Calculated properties

Within ωB97M-V//r2SCAN+rVV10 with a CCSD(T) cluster correction, the etch step (*O)Si(OH)3 + H2O(g) + H2O(g) → *OH + H2O(g) + Si(OH)4(g) (H2O breaking the last Si-O back bond, with a second H2O as the proton's relay; once the site has reacted with 1 H2O) on amorphous SiO2 with 4.1 OH per nm² (at a site where one Si atom starts bonded to O at 1.61, O at 1.62, O at 1.63, O at 1.64 Å, 1.45 nm² cell) (remark: not checked against measurements; one patch of a glass that a learned potential made; one site of one small amorphous model; the surface is metastable, as it has a lower form) is found to have a ΔE_co-ads of the two molecules prior to reaction (negative means binding) of -1.24 eV, an energy of the separated products relative to the separated reactants of 0.79 eV, an energy change from the separated reactants to the products as adsorbed, desorption not included of -0.93 eV and a total desorption energy of both gaseous products of 1.73 eV.
The etch step (*N)2(*NH)SiF + HF(g) + HF(g) → (*N)2SiF2···*NH2 + HF(g) (HF adding across the Si-N back bond (to *NH), with a second HF as the proton's relay) on Si3N4(0001) (β phase) covered by NH2 at 6.0 per nm² and NH at 6.0 per nm² (1.50 nm² supercell) was studied in HSE06-D3(BJ)//r2SCAN+rVV10 (remark: not checked against measurements; a proton is already shared or passed in the adsorbed state), where its ΔE_co-ads of the two molecules prior to reaction (negative means binding) equals -1.58 eV.